Computed values

With PET-OMAD-S (machine-learned potential), we obtain for VMoN2 (Pmm2, #25) an energy relative to the composition-weighted average of MoN and VN in their P-6m2 forms of -36.55 meV/atom.
Calculations on Ag2CuAl (P4mm, #99) with vdW-DF3-opt2 yield a D(E) averaged from about 0.2 eV below to about 0.2 eV above E_F of 0.250 states/eV per atom and a mean Fermi speed of 10.31 10⁵ m/s.
Calculations on LiMgLa2Au4Zn4 (C2/m, #12) with r²SCAN yield a volumetric mass density of 9.335 g cm⁻³, a mean nearest-neighbour (NN) spacing of 2.753 Å, a cell length a of 15.81 Å, a lattice constant b of 4.499 Å, a lattice parameter c of 7.804 Å and an angle between the a and c axes of the conventional cell of 119.5 deg.
Calculations on the (010) surface of Zr2Mo3Ge4 (P21/c) (10.2 Å film) with HSE yield a work function φ of 3.68 eV.
With HSE, we obtain for the (100) surface of Nb8Ir (I4/mmm) (4.8 Å film) a work function φ of 3.74 eV.
Calculations on neutral Sb_S in Sb4Te2S (R-3m, #166) (28-atom cell) with r²SCAN+D3(BJ) yield an average outward breathing displacement of the defect's nearest neighbours of 0.100 Å and a largest atomic shift in the host crystal of 0.313 Å.
Calculations on CaSb2F12 (C2) with r²SCAN+D3(BJ) yield a formation enthalpy of -2.85 eV atom⁻¹.
Calculations on the (11-20) surface of PdZnF6 (R-3) (5.0 Å film) with r²SCAN yield an electron affinity (EA) of 7.19 eV.